Calculated properties

Cd6 S1 Se1 Te4 in Cm, no. 8 by r²SCAN -> hole mass (harmonic mean over directions) 0.335 m_e, shear modulus (Hill average) 10.45 GPa, Young's modulus (Hill average) 27.78 GPa, Poisson's ratio (Hill average) 0.330, longitudinal speed of sound in a polycrystal 2.752 km/s
BiMoN3 in Ama2 by RS-DDH -> calculated smallest direct gap 1.727 eV
orthorhombic BeSiN2 in Pna21, -1.5% biaxial strain in the (001) plane by PBEsol -> hole mass (harmonic mean over directions) 0.936 m_e, energy relative to the unstrained cell 7.232 meV/atom, mean in-plane stress, positive in tension -9.308 GPa
HfInS$_{2}$ in No. 166 by mBEEF -> density of states within about 0.2 eV of the Fermi level 0.402 states/eV per atom, mean Fermi velocity 6.138 10⁵ m/s